Calculations on an O atom (bonded to 2 In and 2 Zn; 3.22 Å from the defect) at an O vacancy holding two H (charge +2; as one H on metal and a hydroxyl; the missing O was bonded to 1 In, 2 Ga and 1 Zn; nearest metals Zn at 1.8 Å, In at 2.0 Å, Ga at 2.4 Å, Ga at 2.8 Å and Ga at 3.2 Å) in amorphous InGaZnO_x (In/Ga/Zn molar ratio 1/2/1) with r2SCAN (remark: not checked against measurements; a learned potential made the glass; includes a lasting rearrangement of the glass; without the cell's charged background, about 0.2 eV higher per unit of positive charge; with the core hole its sign may differ) yield an initial-state contribution to the O 1s binding energy shift from the average over O atoms in the defect-free film of 0.01 eV and an O 1s binding energy shift in the initial-state approximation, relative to the same atom without the defect of -0.02 eV. Calculations on a vacancy of B in BN (F-43m) (charge -1, spin 1, about Cs symmetry, nucleus: N with 3 B at 1.49 to 1.51 Å, 2.76 Å from the atom with the most spin) with HSE06 yield a smallest-magnitude principal value of the ¹⁴N hyperfine tensor of 10.0 MHz, a principal component of A(¹⁴N) with the second-largest magnitude of 10.4 MHz, a largest-magnitude principal component of the nitrogen-14 hyperfine interaction of 39.3 MHz and a core spin-polarisation contribution to the ¹⁴N Fermi contact term of -9.56 MHz. Calculations on cyclo[C(CHC)CHCHCHCH]_ad → CHCHCHC(CH)CHC_ad on the (0001) surface of Ru with rev-vdW-DF2 (remark: this method missed its lab check) yield an E_TS − E_IS, with the adsorbed reactant as initial state of 0.95 eV. With r2SCAN+rVV10//rev-vdW-DF2, we obtain for Ir(PF₃)₂* decomposition to Ir(PF₃)* + PF₃* on an Si-terminated IrSi(011) slab with axes labelled so that b < a < c (remark: the same calculation in rev-vdW-DF2 missed its lab check) an E_TS − E_IS, with the adsorbed reactant as initial state of 1.41 eV. With PW6B95-D3(BJ)//ωB97X-D3(BJ), we obtain for the bimolecular gas-phase exchange MoO₂I₂ + SiH₂Cl₂ → MoH(O)₂I + SiHCl₂I (remark: not checked against measurements) a molar reaction enthalpy Δ_rH at T = 298 K of 61.9 kJ mol⁻¹. With rev-vdW-DF2, we obtain for AlH(N(CH3)2) adsorbed on Mo(110) (remark: a bond is so stretched that an adsorbate may be little more than its pieces) a closest Al(ads)–Mo(surf) contact of 2.58 Å, a closest N(ads)–Mo(surf) contact of 2.40 Å, a closest H(ads)–Mo(surf) contact of 1.89 Å, a r(Al–N) within the adsorbate of 1.89 Å and a longest C-N bond length in the adsorbate of 1.48 Å. With rev-vdW-DF2 on r2SCAN+rVV10 geometries, we obtain for one Ne atom in H-containing amorphous SiOCN (11 at.% H, simulated as Si₄₀O₄₀N₁₈C₁₀H₁₄) (bottleneck ring of one model cell (9 Si, 6 N, 3 O), center-to-nearest-atom distance 1.61 Å in the undisturbed glass, minimum contact distance 1.99 Å (Ne···H)) (remark: not checked against measurements; the glass is a bond-switching model) an energy barrier for permeation from the gas phase to the highest saddle point on the most favourable path through the glass of 0.43 eV and a migration barrier from the lowest-energy site to the highest saddle point on the most favorable path through the glass of 0.54 eV. Calculations on loss of one I atom from adsorbed SiF₃I to the surface, forming SiF₃* and I*, on Si-terminated Mo₃Si(110) with r2SCAN+rVV10//rev-vdW-DF2 (remark: not checked against measurements) yield a reaction energy for separately adsorbed reactants and products of -1.02 eV. With r2SCAN-D4//ωB97X-D3(BJ), we obtain for the gas-phase dissociative electron attachment e⁻ + GeH2(OMe2) → GeH(OMe2) + H⁻ (remark: not checked against measurements) a 0 K thermochemical limit for the reaction of 2.25 eV. With LAK on r2SCAN geometries, we obtain for a Zn atom (with a share of the trapped electrons; neighbours O at 2.03, 2.10 and 2.18 Å; nearest metal Ga at 2.50 Å; 4.5 Å from the defect) at interstitial H (charge -1; as a hydroxyl; nearest metals Zn at 2.5 Å, In at 2.7 Å, In at 2.8 Å, Ga at 2.9 Å and Zn at 2.9 Å) in amorphous InGaZnO_x (In/Ga/Zn molar ratio 2/2/1) (remark: such values missed their lab check; a learned potential made the glass; it may ionize in a larger cell; metals trap two of the electrons, and in HSE06 such forms are almost never as stable as charge +1; includes a lasting rearrangement of the glass) a C_Q(⁶⁷Zn) of 17.0 MHz and an asymmetry η_Q of the quadrupole coupling tensor of 0.54. Calculations on an O atom (neighbours Ga at 2.05 Å (which has 6 O), Zn at 2.05 Å (5 O), Ga at 2.09 Å (4 O), In at 2.15 Å (5 O); 2.85 Å from the defect) at an O vacancy (charge 0; the missing O was bonded to 2 Ga and 1 Zn; nearest metals Ga at 1.6 Å, Zn at 1.6 Å, Ga at 1.7 Å, Zn at 3.1 Å and In at 3.3 Å) in amorphous InGaZnO4 with r2SCAN (remark: such values missed their lab check; a learned potential made the glass) yield a ¹⁷O quadrupole coupling C_Q (eQV_zz/h) of 2.74 MHz and an asymmetry η_Q of the quadrupole coupling tensor of 0.36. With r2SCAN, we obtain for a copper dopant on a carbon site (CuC) in zirconium carbide (Fm-3m) (remark: not checked against measurements) a dissolution energy of Cu with bulk Cu and diamond as reference states of 3.08 eV. Calculations on a Cl atom (in Cl4HMoO; bonded to Mo; one of 4 alike) of the adsorbed product of the step O-H* + MoOCl4 → O-MoCl4(OH)* on α-cristobalite SiO2(101) with 4.9 single silanols per nm² (coverage 0.61 per nm²) with r2SCAN on r2SCAN+rVV10 geometries (remark: the product may have lower forms) yield a net Bader charge of the chlorine atom in the ground state of -0.44 e, a Bader charge on Cl in the core-hole state, including the charge of the hole of 0.10 e, a number of electrons gained by the adsorbate on core-hole formation from Bader analysis, which overestimates the charge transfer of 0.18 and a CLS_max − CLS_min for Cl 2p3/2 over like atoms (initial state) of 0.61 eV. With r2SCAN + T-matrix and Boltzmann transport, we obtain for Sn on Si's site in β-Si3N4 (P63/m) (neutral, 1e20 defects/cm³) (remark: this method missed its lab check; this method makes the pure crystal's conductivity far too high) a mean inverse phonon lifetime at 2 THz from the defect mass difference alone of 1.8 ns⁻¹, a mean inverse phonon lifetime at 3 THz from the defect mass difference alone of 17 ns⁻¹, a mean inverse phonon lifetime at 4 THz from the defect mass difference alone of 68 ns⁻¹, a mean inverse phonon lifetime at 6 THz from the defect mass difference alone of 190 ns⁻¹, a mean inverse phonon lifetime at 8 THz from the defect mass difference alone of 90 ns⁻¹ and a mean inverse phonon lifetime at 12 THz from the defect mass difference alone of 66 ns⁻¹. Calculations on gaseous InHCl⁺ (singlet, cation of: chlorohydridoindium) with ωB97X-D3(BJ) yield a charge on the In atom from Hirshfeld population analysis (HPA) of 1.02 e, a charge on the H atom from Hirshfeld population analysis (HPA) of 0.02 e and a charge on the Cl atom from Hirshfeld population analysis (HPA) of -0.04 e. With r2SCAN, we obtain for nickel monosilicide (Pnma) (MnP-type, b < a < c, uniaxial compression along [100], all other stress components relaxed) a dilatation ΔV/V_0 at an applied compressive strain of 12% of -3.9 %, a dilatation ΔV/V_0 at an applied compressive strain of 12.5% of -3.3 %, a dilatation ΔV/V_0 at an applied compressive strain of 12.8% of -2.5 %, a dilatation ΔV/V_0 at an applied compressive strain of 13% of -0.2 % and a dilatation ΔV/V_0 at an applied compressive strain of 14% of -0.1 %. With harmonic transition-state theory on optB88-vdW//rev-vdW-DF2, we obtain for the dissociation step *IrCl(CO) → *IrCl + *CO on the (110) facet of IrAl terminated by both Al and Ir (remark: the same calculation in rev-vdW-DF2 missed its lab check on barriers) a log10(k_f/s⁻¹) at 200 °C of 2.0, a log10(k_f/s⁻¹) at 300 °C of 3.8, a log10(k_f/s⁻¹) at 400 °C of 5.2 and a lg(k_rev/s⁻¹) at 300 °C, site-normalised, unit coverages of 3.3. Calculations on the decomposition of chemisorbed or physisorbed Ti(NH₃)Cl₄ to surface-bound Ti(NH₃)Cl₃ and Cl on N/Ti-terminated TiN(100) with RPBE//rev-vdW-DF2 (remark: this method puts whole depositions too far uphill) yield a reaction energy for separately adsorbed reactants and products of 0.71 eV. Calculations on P_N at the (0001) I2 stacking fault in indium nitride (P6₃mc) (charge state 0) with r2SCAN yield a Q_Bader(P), site nearest the fault plane of -1.07 e, a d_NN(P), site closest to fault plane of 2.437 Å, a QTAIM charge of P at a site remote from the fault of -1.10 e, a d_NN(P) far from the fault of 2.435 Å and a relaxation volume far from the fault of 15.9 Å³. With DD-PBE0 on HSE06 geometries, we obtain for a vacancy on the gallium sublattice next to a fluorine dopant on an oxygen site (VGa–FO) in monoclinic gallium oxide (charge +1, spin 3/2, on the Ga site with 4 O at a mean 1.84 Å and the O site with 3 Ga at a mean 1.91 Å, about Cs symmetry, nucleus: Ga with 6 O at 1.93 to 2.07 Å, 1.99 Å from the atom with the most spin, mean of 2 alike) (remark: the ground state is unsure; the isotropic part lacks core polarization) an A_iso(⁶⁹Ga) of -23.2 MHz and a dipolar hyperfine coupling T(⁶⁹Ga) (A∥ = A_iso + 2T) of -0.25 MHz. With r2SCAN ΔSCF on r2SCAN+rVV10 geometries, we obtain for a Cl atom (in ClMoO2; bonded to Mo) of the adsorbed product of the step O-H* + MoO2Cl2 → O-MoO2Cl* + HCl on hydroxyl-covered anatase TiO₂(001) with a terminal OH density of 4.7 × 10¹⁴ cm⁻² (θ = 0.78 nm⁻²) (remark: not checked against measurements; the real surface's full reconstruction is left out; the product may have lower forms) a ΔE_B(Cl 2p3/2) relative to Mo-bonded Cl in MoO₂Cl₂ gas of -1.83 eV, a Cl 2p3/2 initial-state shift vs. Mo-bound Cl in MoO₂Cl₂(g) of -0.46 eV and a screening term in ΔE_B(Cl 2p3/2) relative to Mo-bound Cl in MoO₂Cl₂(g) of -1.37 eV. Calculations on zb-Al₀.₆₇Sc₀.₃₃N:Ga with Ga on 8.33% of cation sites (relaxed lattice parameters and positions (zero stress), one Al₂₈Sc₁₆Ga₄N₄₈ SQS, no configurational averaging) with LDA (remark: the same calculation in HSE06 missed its lab check) yield a computed energy gap (counting any defect levels) of 2.83 eV. With ωB97M-V//ωB97X-D3(BJ), we obtain for gaseous W(OMe)4 (name: tetramethoxotungsten) a cation energy change on optimisation from the neutral molecule's geometry of -0.72 eV. With r2SCAN-D4//ωB97X-D3(BJ), we obtain for the gas-phase dissociative ionization e⁻ + SiH3(OiPr) → SiH3⁺ + OiPr + 2 e⁻ (remark: not checked against measurements) a 0 K thermochemical limit for the reaction of 12.75 eV. With rev-vdW-DF2//r2SCAN+rVV10, we obtain for the reaction thiophene → C4H3S* + H* (by C-H scission) on clean tungsten (110) surface (1.13 nm² supercell) (remark: r2SCAN+rVV10 missed its lab check on barriers) a surface reaction barrier starting from the adsorbed state of 0.80 eV and a transition-state energy relative to the separated reactants of -1.93 eV. Calculations on gaseous MoO(NMe2)2 (name: bis(dimethylamido)oxomolybdenum) with ωB97M-V without VV10//ωB97X-D3(BJ) (remark: not checked against measurements) yield an isotropic static electronic polarizability of 18.5 Å³. Calculations on a germanium dopant on an yttrium site (GeY) in bixbyite yttrium oxide (defect charge -1, at the Y position coordinated by 6 oxygen atoms at 2.28 Å) with r2SCAN yield a q_Bader(O) for one atom 2.0 Å from the defect center of -1.43 e, a mean Bader charge on 2 O atoms at 2.1 Å from the defect centre of -1.42 e, a mean Bader charge on 2 O atoms at 2.8 Å from the defect centre of -1.42 e, a q_Bader(O) for one atom 2.9 Å from the defect center of -1.42 e, a mean Bader charge on 2 Y atoms at 3.3 Å from the defect centre of 2.20 e and a mean Bader charge on 2 Y atoms at 3.5 Å from the defect centre of 2.20 e. With DD-PBE0 + transition-state theory with r2SCAN prefactors, we obtain for hydrogen interstitial (H_i) in amorphous In-Zn oxide with In:Zn = 5:1 (site-averaged value) (remark: a learned potential made the glass; not checked against measurements; in r2SCAN it would probably ionise first at most sites; a larger cell would probably lower r2SCAN's barrier at some sites) an order of magnitude (log10) of the per-second rate of the lowest-barrier H hop among the metals at 100 °C, charge state -1 of 1.8, an order of magnitude (log10) of the per-second rate of the lowest-barrier H hop among the metals at 250 °C, charge state -1 of 5.0 and an order of magnitude (log10) of the per-second rate of the lowest-barrier H hop among the metals at 400 °C, charge state -1 of 6.8. With rev-vdW-DF2, we obtain for the elementary step *RhO → *Rh + *O on Rh(111) (remark: this method puts whole depositions too far uphill) a reaction energy for separately adsorbed reactants and products of -0.28 eV. With r2SCAN, we obtain for a free-standing wire, 1.99 nm across and running along [110], of copper (Fm-3m) (longitudinal transport at 300 K, 69 atoms per period, from projections onto atom-centered spheres) (remark: the k-mesh may miscount a channel) a relative contribution of under-coordinated atoms to the ballistic conductance of 37.0 %. With ωB97M-V/C-PCM//B3LYP-D4, we obtain for the aqueous cleavage of the Si-Sb bond of SiH2(OH)-SbH2 (a cluster model of antimony-doped silicon) by F⁻ (3 further explicit waters, etchant at 1 mol/L, associative path) (remark: this method missed its lab check) a G(reactant complex) − G(separated reactants) at 25 °C of 21.9 kJ mol⁻¹, an activation free energy from the separated reactants to the first transition state (Si–F bond formation) at 25 °C of 36.2 kJ mol⁻¹, a ΔG for forming the first intermediate, an adduct, from the separate reactants at 25 °C of -3.9 kJ mol⁻¹, a ΔG of TS2 vs. separated reactants (Si–Sb cleavage, 25 °C) of 7.2 kJ mol⁻¹, a ΔG of the second intermediate vs. separated reactants (bond broken, new group bound to the center, 25 °C) of -13.9 kJ mol⁻¹ and a relative Gibbs energy of the third transition state (hydrogen transfer, 25 °C, separated reactants = 0) of 7.3 kJ mol⁻¹. Calculations on a Ga dangling bond (backed by two As and one O) near the interface of Al2O3 on Ga-terminated GaAs(001) (0.5 Å into the GaAs from interface 2, the lower cation-terminated (001) face of GaAs against Al2O3, total charge 0, reaction: Ga• + NH3 → Ga-NH2 + H) with r2SCAN+rVV10 (remark: one path at one site in one model; the released atom ends up bonded, not free; not checked against measurements) yield a reverse reaction barrier of 0.39 eV.